When Zr at the fcc Rh Σ9 (221)[11̄0] symmetric tilt GB (0.87 nm² per solute atom) is calculated with DFT (PBEsol) (remark: the same calculation in r2SCAN missed its lab check), the segregation energy from a substitutional site in bulk Rh (negative if bound) (most stable site) is -0.47 eV.